* rutile germanium dioxide [P4_2/mnm, tetragonal], vacancy–H complex (V_O–H_i), +1 charge state, C_2v configuration: PBEsol at r²SCAN's lattice (remark: the H fills the vacancy) average H–Ge bond length over 2 bonds to the defect H 1.857 angstrom